DFT results

Re3Hf/a-Al2O3 stack by r2SCAN with HSE06 band edges (remark: a learned potential made the glass; doubtful) → E_F − E_v at the interface 4.42 eV
cadmium zinc selenide CdZn7Se8 [F-43m] by HSE06 → calculated electronic band gap 2.22 eV
V in Al at 600 K by r2SCAN → Gibbs free energy of grain boundary segregation -0.213 eV, grain boundary segregation energy for the lowest-energy site -0.367 eV, lattice volume expansion per solute atom -3.06 Å^3
trigonal SrMg2As2(0001) grown on cubic GaAs(111)A, fit 3 by r2SCAN+rVV10 with HSE06 band edges → valence-band offset (SrMg2As2 minus GaAs) -0.787 eV, conduction-band offset (SrMg2As2 minus GaAs) -0.234 eV
fcc Pt(100)/rhombohedral NaHoS2(10-14) by r2SCAN+rVV10 with HSE06 band edges (remark: this method failed a lab check: a barrier's change between two metals on one substrate; 4f levels left out) → E_c − E_F at the interface 1.27 eV, E_F − E_v at the interface 1.84 eV
P63/mmc InGaO3(10-10) on P-3m1 Pd3P2S8(0001), fit 2 by r2SCAN+rVV10 with HSE06 band edges → valence-band offset (InGaO3 minus Pd3P2S8) 0.237 eV, conduction-band offset (InGaO3 minus Pd3P2S8) 1.01 eV
cubic Bi4Si3O12(110)/cubic PtP2(110) stack by r2SCAN+rVV10 → interfacial work of separation 1.02 J/m², shortest distance across the interface 1.59 Å, interface dipole -0.656 eV
cubic BaSnO3(100)/pyrite-type RuTe2(100) stack by r2SCAN+rVV10 → interfacial work of separation 0.534 J/m², shortest distance across the interface 2.66 Å, interface dipole 0.0363 eV